r²SCAN predicts that Lu2O2S (P-3m1, no. 164) has a total magnetic moment per atom of 0.00 Bohr magnetons per atom.
HSE gives ordered Sc0.25Al0.75N (P3m1, no. 156) a computed minimum direct band gap of 4.64 eV, a theoretical density of 3.48 g/cm³ and a decomposition energy ΔEd (compound minus competing phases) of 130 meV atom⁻¹.